DFT results

formula; symmetry; case; method; shortest H-Mo distance [Å]
Mo (molybdenum); Im-3m; Cu_Mo-H_i pair, supercell of 108 sites, pair distance 1.68 Å, 2 shared host neighbours, H with 3 neighbouring Mo; r²SCAN; 1.89